{"formula": "Cs2KHfOF5", "sg": "I4mm", "xc": "r2SCAN", "average Bader volume per Cs atom [Å^3]": 35.2, "average Bader volume per K atom [Å^3]": 18.4, "average Bader volume per Hf atom [Å^3]": 10.1, "average Bader volume per O atom [Å^3]": 18.9, "average Bader volume per F atom [Å^3]": 16.3}